Simulation summary

Within PBEsol on r2SCAN geometries, B on Ta's site in amorphous Cu50Ta50 (mean over sites) (remark: not checked against measurements; a learned potential made the glass; some hops don't start from their lowest state; some hops differ from the host atom's; only 1 site gave a value; sites were chosen for an easy hop of the host's atom) is found to have a binding energy to a neighboring Ta vacancy (positive = attractive) of -0.69 eV.

the aqueous SiF₃-OSi(OH)₃ + HF₂⁻ reaction (Si–O cleavage, SiO₂ cluster model) (1 M etchant, 6 more waters treated explicitly, associative channel) was studied in B3LYP-D4/C-PCM (remark: this method missed its lab check), where its increase in Gibbs energy at 25 °C across the pair of points setting the barrier in ωB97M-V equals 28.5 kJ mol⁻¹.

Within r2SCAN+rVV10, the reaction Hf-O + H2S → Hf-SH + H-O of one molecule with one Hf-O bond in glassy HfSiO₄ (breaking one 2.09 Å bond, chosen for its low saddle-point energy, between an attacked Hf with 6 O ligands and a leaving O linking 3 Hf at 97° and 151° to the bond) (remark: not checked against measurements; a learned potential made the glass; the search is unsure in glasses with a metal) is found to have a reactant complex energy with respect to the isolated molecule and the empty glass of -1.07 eV.

Within optB88-vdW//rev-vdW-DF2, the reaction H2* → 2 H* on Si-terminated MnP-type RhSi(011) (axes b < a < c) precovered with 15.2 H per nm² (surface cell area 1.58 nm²) (remark: the same calculation in rev-vdW-DF2 missed its lab check on clean surfaces' barriers; any barrier to entering the layer is left out) is found to have a saddle-point energy with respect to the gaseous reactant of 0.37 eV.

The F_O-Li_Zn associate in InGaZnO₄ (IGZO) (No. 10) (cation-ordered cell, O site with 3 In + 1 Zn neighbours and average bond length 2.12 Å, M = 2 μB at charge +2, M = 1 μB at charge +1) was studied in DD-r2SCAN, where its mass-weighted atomic displacement between the relaxed +2 and +1 charge states equals 2.93 amu^½ Å and its peak atomic displacement for the +2/+1 charge-state pair equals 0.16 Å.

Within r²SCAN, an O atom (bonded to 4 In; 3.06 Å from the defect) at interstitial H (charge -1; as a hydroxyl; nearest metals In at 2.4 Å, In at 2.7 Å, In at 2.7 Å, In at 3.3 Å and In at 3.4 Å) in amorphous In-Zn oxide (In:Zn = 2:1) (remark: not checked against measurements; a learned potential made the glass; it may ionize in a larger cell; metals trap two of the electrons, and in HSE06 such forms are almost never as stable as charge +1; without the cell's charged background, about 0.2 eV higher per unit of positive charge; with the core hole its sign may differ) is found to have an initial-state O 1s core-level binding energy shift relative to the O average in the defect-free film of -0.07 eV and an O 1s binding energy shift in the initial-state approximation, relative to the same atom without the defect of -0.02 eV.

Vacancy-mediated migration of Hf in NbAl₃ (niobium trialuminide) (No. 139) (substitutional on the Al site, paired with V_Al) was studied in PBEsol on r2SCAN geometries (remark: not checked against measurements), where its Eb(solute–vacancy), with Eb > 0 for attraction equals 0.18 eV.

Within DD-PBE0 on HSE06 geometries, N_B in hexagonal boron nitride (at the measured lattice, charge +1, spin 1/2, about D3h symmetry, nucleus: B with 3 N at 1.44 to 1.45 Å, 4.41 Å from the atom with the most spin, mean of 6 alike) is found to have an a_iso(¹¹B) of 0.03 MHz, a dipolar hyperfine coupling T of ¹¹B (A∥ = a_iso + 2T) of 0.26 MHz, a ¹¹B quadrupolar coupling constant CQ of 3.74 MHz and a net spin within the atom's Voronoi cell of 0.000 electrons.

gaseous InH2(PH3) (name: dihydrido(phosphine)indium) was studied in G0W0@ωB97X-D3(BJ)//ωB97X-D3(BJ) (remark: not checked against measurements), where its binding energy of occupied level 1, counted from the highest, with levels of like energy grouped equals 6.7 eV, its binding energy of occupied level 2, counted from the highest, with levels of like energy grouped equals 9.7 eV, its binding energy of occupied level 3, counted from the highest, with levels of like energy grouped equals 10.2 eV, its binding energy of occupied level 4, counted from the highest, with levels of like energy grouped equals 10.7 eV, its binding energy of occupied level 5, counted from the highest, with levels of like energy grouped equals 11.0 eV and its binding energy of occupied level 6, counted from the highest, with levels of like energy grouped equals 13.7 eV.

Within LAK on r2SCAN geometries, an In atom (bonded to 6 O; 3.00 Å from the defect) at interstitial H (charge +1; as a hydroxyl; nearest metals Zn at 2.3 Å, Zn at 2.5 Å, In at 2.8 Å, In at 2.8 Å and In at 3.0 Å) in amorphous oxide of In and Zn in the atomic ratio 1:3 (remark: such values missed their lab check, which had only other elements; a learned potential made the glass; includes a lasting rearrangement of the glass) is found to have a ¹¹⁵In quadrupolar coupling constant C_Q of 270 MHz.

An N atom (in H3N2; bonded to H and N, and to 2 Cu of the surface) of the adsorbed product of the step N2H4 → NHNH2* + H* (N2H4 dissociates at a bond to H) on Cu(100) (clean surface) (adsorbed at a surface density of 0.99 × 10¹⁴ per cm²) was studied in r2SCAN+rVV10 (remark: the product may have lower forms), where its N–H bond length equals 1.02 Å, its nitrogen–nitrogen bond length equals 1.46 Å, its minimum adsorbate–substrate bond length d(N–Cu) equals 1.94 Å, its N-Cu bond length to surface (max) equals 2.01 Å and its vertical position with respect to the top non-H surface atom prior to adsorption equals 1.5 Å.

A free-standing (0001) nanofilm (thickness 1.19 nm) of Co (cobalt) (No. 194) (6 atomic layers thick, top surface covered by an ordered hydrogen overlayer at 9.6 atoms nm⁻²) was studied in GGA-PBEsol, where its maximum atomic magnetic moment equals 1.69 Bohr magnetons, its minimum atomic magnetic moment m_min (negative when opposite to the largest moment) equals -0.02 Bohr magnetons and its net total of the atom-resolved magnetic moments (13-atom cell) equals 19.07 Bohr magnetons.

An O atom (neighbours Ga at 1.88 Å (which has 5 O), Zn at 1.97 Å (4 O), Zn at 1.98 Å (3 O), Zn at 1.98 Å (3 O); 2.61 Å from the defect) at an O vacancy (charge 0; the missing O was bonded to 1 Ga and 2 Zn; nearest metals Ga at 1.5 Å, Zn at 1.5 Å, Zn at 2.1 Å, Ga at 3.2 Å and Zn at 3.4 Å) in amorphous Ga-Zn oxide (Ga:Zn = 1:2) was studied in r2SCAN with half a core hole (remark: such values missed their lab check; a learned potential made the glass), where its O K-edge onset energy relative to that of the same atom in the defect-free cell equals -1.38 eV and its change in oxygen K-edge X-ray absorption centroid energy from that of the same atom without the defect equals -0.05 eV.

Within r²SCAN, the N_O-P_Si associate in zircon (ZrSiO₄) (in the q = -2 charge state) (remark: such values missed their lab check) is found to have an initial-state O 1s BE shift vs. pristine bulk (one atom, 3.5 Å from defect center) of -0.84 eV, an initial-state O 1s BE shift vs. pristine bulk (one atom, 3.8 Å from defect center) of -0.54 eV, an initial-state O 1s BE shift vs. pristine bulk (one atom, 4.4 Å from defect center) of -0.90 eV and an initial-state O 1s BE shift vs. pristine bulk (one atom, 4.6 Å from defect center) of -0.96 eV.

substitutional copper on an hafnium site in a-Hf₄₁Si₁₁N₄₈ (arithmetic mean over sites) was studied in r²SCAN (remark: not checked against measurements; a learned potential made the glass; some hops differ from the host atom's; only 2 sites gave a value; sites were chosen for an easy hop of the host's atom), where its binding energy to a neighboring Hf vacancy (positive = attractive) equals -0.46 eV and its vacancy-assisted diffusion activation energy measured from the Hf self-diffusion value (difference of migration barriers, less the binding to the vacancy) equals -0.88 eV.

The band of the symmetric N-H stretch of hydrogen-bonded NH2 bonded to Hf and Si (one mode per cell) at the reacting site before the step N-HfCl3* + N2H4 → N-HfCl2(NHNH2)* + HCl (earlier: HfCl4 binds at N-H and loses Cl as HCl) on β-Si₃N₄(0001) surface terminated with 6.0 NH₂ and 6.0 NH per nm² (cell area 1.5 nm²) was studied in r2SCAN+rVV10, where its average length of the bonds undergoing the stretching vibration equals 1.021 Å, its Cartesian interatomic force constant along the bond equals 38.2 eV/Å² and its HB length (H...Cl) equals 2.29 Å.

gallium substituting for aluminum near the interface of amorphous Al₂O₃ on amorphous InGa₃Zn₂O₈ (4-coordinated site (all O) in amorphous Al₂O₃, 2.0 Å away from interface 2) was studied in HSE (remark: one site in one model), where its net spin polarization N↑ − N↓ in charge state 0 equals 0.00 Bohr magnetons, its minimum bond length at the Ga atom (Ga–O bond), charge state 0 equals 1.759 Å and its net atomic charge on the Ga atom from IAO population analysis, charge state 0 equals 1.16 e.

La on Hf's site next to interstitial Li in monoclinic HfO2 (P21/c) (charge +2, spin 1, about C1 symmetry, nucleus: Hf with 7 O at 2.01 to 2.38 Å and 1 Li at 2.78 Å, 3.96 Å from the atom with the most spin) was studied in HSE (remark: the isotropic part lacks core polarization), where its hafnium-177 hyperfine interaction tensor eigenvalue closest to zero equals -12.1 MHz, its ¹⁷⁷Hf principal hyperfine coupling constant (middle by magnitude) equals -13.1 MHz and its ¹⁷⁷Hf principal hyperfine coupling constant (largest in magnitude) equals -14.1 MHz.

Within r²SCAN, Co on Dy's site in Dy2O3 (Ia-3) (on the 8a site with 6 O neighbours at a mean 2.28 Å) is found to have a dNN(Co–O) at q = -1 of 2.18 Å, an off-centre displacement of the Co atom at charge -1 of 0.10 Å, a dNN(Co–O) at q = -2 of 1.95 Å and an off-centre displacement of the Co atom at charge -2 of 0.94 Å.

Within DFT-LDA, polar orthorhombic (Pca21) ZrO2 with C on 1.56% of the anion sites and compensating vacancies on 1.56% of the O sites (stress-free, Zr32CO62 cell) (remark: not checked against measurements) is found to have a tr(ε∞)/3 of 5.67.

Within r²SCAN, Ru_Al in ScAl (No. 221) is found to have a Bader charge on Ru of -2.25 e, a μ(Ru) of 0 Bohr magnetons, a relaxation volume of -6.6 Å3, a minimum Ru-Sc distance of 2.85 Å and a minimum Ru-Al distance of 3.36 Å.

An O atom (neighbours Ga at 1.85 Å (which has 4 O), Ga at 1.86 Å (4 O), Zn at 2.01 Å (4 O)) in amorphous In-Ga-Zn-O (In:Ga:Zn = 2:3:1) (pristine, quenched model 5, 1 eV broadening, energies calibrated against the measured ZnO peak) was studied in r2SCAN with a full core hole (remark: not checked against measurements; a learned potential made the glass), where its peak absorption cross section at the oxygen K edge (1st peak out of 2) equals 1.00 Mb and its O K-edge absorption cross section at the 2nd of 2 peaks equals 1.00 Mb.

Interstitial Ti in alpha-Al2O3 (R-3c) was studied in r²SCAN (remark: may be far off, from a poor partition), where its Q_Bader(Ti), q = -2 equals 0.25 e.

isolated Co(ads) at step B (triangular microfacet) of Ir(111) was studied in RPBE (remark: the same calculation in r2SCAN+rVV10 missed its lab check on metal adatoms), where its step-foot adsorption energy, E_ads = E(slab+atom) − E(slab) − E(atom) equals -4.083 eV.

Within ωB97M-V//ωB97X-D3(BJ), gaseous Co(EtCp)F (name: (ethylcyclopentadienyl)fluorocobalt) is found to have a proportion of Co 3d character in the extra electron's orbital in the optimised anion structure of 92 %, a proportion of C 2p character in the extra electron's orbital in the optimised anion structure of 6 % and a r.m.s. radius of the attached electron's orbital in the geometry-optimised anion of 1.0 Å.

Substitutional Au on the W site at the 1/2⟨111⟩ screw dislocation in W (tungsten) (No. 229) (b = 1/2⟨111⟩, ξ ∥ ⟨111⟩, defect repeated periodically every 8.2 Å along the line) was studied in GGA-PBEsol, where its Au nearest-neighbour distance at the dislocation core equals 2.70 Å, its Löwdin Q(Au), core site equals 0.65 e, its distance from the dislocation core center to the most stable site equals 1.5 Å and its excess Voronoi volume of the lowest-energy site, evaluated in the undecorated dislocation core equals 3.4 %.

An ordered alloy with C on 1 of 8 In sites in InP (F-43m) (neutral In7CP8 cell of symmetry R3m, in tension along [111], other stresses relaxed) was studied in r²SCAN (remark: the cell distorts with no load, and only one orientation of that was followed), where its transverse strain perpendicular to the loading direction and to [11̄0] at 1% tensile strain equals -0.2 %, its transverse strain perpendicular to the loading direction and to [11̄0] at 2.5% tensile strain equals -0.6 %, its transverse strain perpendicular to the loading direction and to [11̄0] at 5% tensile strain equals -1.0 %, its transverse strain perpendicular to the loading direction and to [11̄0] at 7.5% tensile strain equals -1.4 %, its transverse strain perpendicular to the loading direction and to [11̄0] at 10% tensile strain equals -1.6 % and its transverse strain perpendicular to the loading direction and to [11̄0] at 12.5% tensile strain equals -1.9 %.

the surface reaction cyclo[C(CHO)CHCHCHCH](ads) → cyclo[C(CO)CHCHCHCH](ads) + H(ads) on Pt(111) was studied in harmonic transition-state theory on optB88-vdW//rev-vdW-DF2 (remark: the same calculation in rev-vdW-DF2 missed its lab check on barriers), where its 200 °C forward rate constant, log10(k/s⁻¹) equals 8.6, its 300 °C forward rate constant, log10(k/s⁻¹) equals 9.5, its 400 °C forward rate constant, log10(k/s⁻¹) equals 10.2 and its 300 °C reverse rate constant per site at unit coverages, log10(k/s⁻¹) equals 4.1.

Within LC-ωPBE-D3(BJ)/SMD//B3LYP-D4, Si-O scission by OH⁻(aq) in SiF₃-OSn(OH)₃ (Sn silicate cluster) (1 M etchant, 3 more waters treated explicitly, associative channel) (remark: this method missed its lab check; includes the metal's uptake of water; the metal may hold too few waters; forms with a further bridge, which can be much lower, were left out) is found to have an Int3 adduct free energy vs. free reactants (25 °C) of -102.5 kJ mol⁻¹, a ΔG for forming the fourth intermediate, an adduct, from the isolated reactants at 25 °C of -100.7 kJ mol⁻¹, a Gibbs free energy of the fifth transition state (Si–O bond cleavage) relative to the separated reactants at 25 °C of -71.7 kJ mol⁻¹ and a G(product complex) − G(separated reactants) at 25 °C of -96.5 kJ mol⁻¹.

Within r2SCAN molecular dynamics, the recoil ejection of MoH from the surface of initially adsorbate-free Mo(110) slab with H added at an areal density of 4.8 nm⁻² (outward-normal kick to the whole MoH group incl. shared ligands, 10 Mo-Mo, 1 Mo-H and 2 H-Mo bonds to the surface, Mo 1.10 Å below the highest atom, 0.84 nm² cell, 0 K, single trajectory at 7.958 eV recoil, departing fragment = kicked atoms plus ligands still attached, minus any that broke away) is found to have a μ of the departing fragment within its integration spheres at 150.39 fs of 4.47 Bohr magnetons and a μ of the departing fragment within its integration spheres at 198.79 fs of 4.53 Bohr magnetons.

Within HSEsol, the Zr_Y-v_O associate in C-type yttrium(III) oxide (most favourable atomic arrangement for each defect charge) (remark: not checked against measurements) is found to have a relaxation volume in charge state 0 of -3.0 Å3.

Within r2SCAN molecular dynamics, the recoil ejection of Cl from the surface of MgO(100), initially bare, with O swapped for 2 Cl at 0.7 nm⁻² (5.393 eV Cl recoil perpendicular to and away from the surface, outermost site, 2 Cl–Mg surface bonds, cell area 1.41 nm², 0 K, one run) is found to have a local magnetic moment in the atomic spheres of the Cl at 9.72 fs of 0.00 Bohr magnetons, a local magnetic moment in the atomic spheres of the Cl at 20.41 fs of 0.00 Bohr magnetons, a local magnetic moment in the atomic spheres of the Cl at 29.93 fs of 0.00 Bohr magnetons and a local magnetic moment in the atomic spheres of the Cl at 42.03 fs of 0.00 Bohr magnetons.